Simulation summary

orthorhombic FrHgPo (Immm) by r²SCAN+rVV10 => atomic volume 43.7 A^3/atom